Calculations on antipolar o-Hf0.5Zr0.5O2 (Pbca) with 6.25% Sc cation substitution compensated by 1.56% vacancies on the O sublattice (coherent with the (111) plane of the polar phase at 0% biaxial strain, in its own most stable orientation, one SQS supercell (Hf15Zr15Sc2O63)) with LDA (remark: not checked against measurements) yield a smallest of the three pseudocubic lattice parameters of 4.972 Å, an intermediate pseudocubic lattice constant of 5.035 Å and a longest pseudocubic lattice parameter of 5.182 Å. With r2SCAN+rVV10, we obtain for wurtzite GaN doped with 4.17% In on the cation sites (zero pressure, single Ga46In2N48 SQS realization, uniform (no nucleation or domain walls) switching through the layered hexagonal structure) (remark: not checked against measurements) a polarization switching barrier of 483.2 meV per formula unit, a ΔE(reversed − initial), same dopant site occupancy of 0.0 meV per formula unit and a Ps along c (ΔP/2) of 132.9 μC/cm2. With PBE0-D3(BJ)/SMD//B3LYP-D4 with 12 explicit outer waters, we obtain for the complexation reaction [B(OH)3] + H2O2 ⇌ [B(HO2)(OH)2] + H2O in aqueous medium (ligand, in any protonation state: peroxide) (remark: not checked against measurements, and ωB97M-V/SMD's mean absolute error on binding constants is 1.8 log units) a log K at 25 °C of 0.5. Calculations on the aqueous cleavage of the Ge-Si bond of GeH(OH)2-SiH3 (a cluster model of SiGe) by F⁻ (3 further explicit waters, etchant at 1 mol/L, associative path) with DLPNO-CCSD(T)/CBS//B3LYP-D4 plus ωB97M-V/SMD solvation (remark: this method missed its lab check; ωB97M-V's barriers for Ge and SiGe are far above those from measured etch rates) yield a ΔG‡ at 25 °C (maximum rise in G from the reactants or any prior minimum) of 143.1 kJ/mol and a log10 of the pseudo-first-order Eyring rate constant per bond in s⁻¹ at 25 °C and 1 mol/L etchant of -12.3. With PBEsol on r2SCAN geometries, we obtain for glide on (111) with slip vector 1/6[11-2] in AlSb (space group F-43m) (glide set, n = 2×10²⁰ cm⁻³) (remark: not checked against measurements) an unstable stacking energy, atoms relaxed only perpendicular to the fault plane of 1093 mJ/m² and a GSFE at full slip (normal relaxation only) of 20.6 mJ/m². Calculations on the gas-phase reaction AlEt2Cl + NH3 → AlEtCl(NH2) + C2H6 with CCSD(T)//PBE0-D3(BJ) (remark: not checked against measurements) yield an enthalpy change of the reaction at 298 K of -105.4 kJ/mol. Calculations on a shorted MIM capacitor with a wurtzite Al0.67Sc0.33N(0001) dielectric and V(001) electrodes (8 cation planes thick, ordered alloy with zigzag chains of the rarer cation, bcc V strained to fit the film, single domain, planes counted from the interface that the polarization points away from) with r2SCAN+rVV10 (remark: not checked against measurements; the electrode is strained by up to 5.4%; an interface reacted) yield a DOS at the Fermi level in cation layer 7 of 0.033 per eV per cation and a DOS at the Fermi level in cation layer 8 of 0.090 per eV per cation. With LC-ωPBE-D3(BJ)/SMD//B3LYP-D4, we obtain for the HF + Si(OH)3(AsH2) reaction yielding SiF(OH)3 + AsH3 in water (pure water as a continuum only, non-dissociated solutes at 1 mol/L) (remark: checked against only a few measurements; the continuum hydrates HF too weakly) a ΔrG(25 °C) of -117.4 kJ/mol. With PBEsol, we obtain for W (space group Im-3m) (hydrostatic pressure fixed at 4 GPa) an a-axis lattice constant of 3.141 Å. In the lab, W (Im-3m) at ambient pressure shows a = 3.16 Å (powder, Debye-Scherrer X-ray diffraction). With r2SCAN+rVV10, we obtain for a freestanding Al2O3 thin film with (100) surfaces and 6 cation layers derived from the bulk θ structure (C2/m) (indexed with a = 11.8 Å, b = 2.9 Å, c = 5.6 Å, (2×1) slab, each surface with 5 adsorbed H2O per 33 Å²) (remark: not checked against measurements; some molecules are loosely bound and turn easily; sensitive to the arrangement of H) a vacuum-level difference ΔE_vac between the two sides (absolute value) of 0.03 eV and an ionization energy shift with respect to the bare film (referenced to the bulk band edge, average of both faces) of -2.27 eV. With RPBE ΔSCF on r2SCAN+rVV10 geometries, we obtain for a C atom (bonded to H and 2 C, and to Ru of the surface; one of 3 alike) of intact adsorbed pyridine on clean RuAl(110) (coverage = 1.00/nm2) (remark: its lab check passed, but had no case like this) a C 1s binding energy (referenced to the Fermi level, calibrated to one measured line) of 284.19 eV. Calculations on Ce-doped polar orthorhombic Hf0.5Zr0.5O2 (Pca2₁) with Ce on 6.25% of cation sites (ε = -1% (biaxial), (001) film, Hf15Zr15Ce2O64 SQS supercell, uniform P reversal, spacer and polar layers trading places) with r2SCAN+rVV10 (remark: this method missed its lab check; real films switch at far lower fields) yield an intrinsic coercive field from the maximum slope of the switching path, forward of 12.8 MV/cm and an intrinsic switching field from the maximum slope of the energy path, backward of 12.7 MV/cm. With PBEsol, we obtain for the band of the Ge-Si stretch of SiH3 bonded to Ge (2 modes per cell) at the reacting site after the step Si2H6(g) → SiH3* + SiH3* (at neighbouring atoms of two dimers in one row (bare Ge and bare Ge)) on otherwise H-covered Si(001)-2×1 (2.4 nm² cell) (remark: the product may have lower forms) an ω_harm (intensity-weighted mean) of 341 cm-1. With r2SCAN+rVV10, we obtain for a full inhibitor layer of methanethiol (bound by MeSH → CH3S* + ½ H2) on pristine Ru(0001) (6.3 molecules per nm² in a 1.57 nm² surface cell) a mean d(S-Ru) of the bonds to the surface of 2.44 Å, a Bader charge of the largest adsorbed moiety of a molecule, averaged over the molecules of -0.34 e and a change in cell dipole moment relative to the uninhibited surface, positive with the positive end outward of 1.77 e Å. With r2SCAN-D4/SMD//B3LYP-D4 with 12 explicit outer waters, we obtain for the aqueous-phase deprotonation reaction [Fe(C2H3O2)(H2O)5]²⁺ → [Fe(C2H3O2)(OH)(H2O)4]⁺ + H⁺ (ligand, in any protonation state: acetate) (remark: the same calculation in ωB97M-V/SMD missed its lab check; the method's mean absolute error on like measurements is 2.6 log units) a −log₁₀ Ka (T = 25 °C) of 0.1. Calculations on S diffusing interstitially in Al3Sc (space group Pm-3m) with RPBE + harmonic transition-state theory on rescaled r2SCAN geometries and vibrations (remark: not checked against measurements; most of the impurity would be trapped at vacancies, so a measured diffusivity would be lower) yield a log10 diffusivity (m²/s, T = 100 °C) of -16.7, a log10 diffusivity (m²/s, T = 400 °C) of -12.4, a log10 diffusivity (m²/s, T = 800 °C) of -10.5, an apparent activation energy of the diffusion coefficient at 400 °C of 0.71 eV and a log10 of the diffusion pre-exponential factor D0 (m²/s) at 400 °C of -7.1.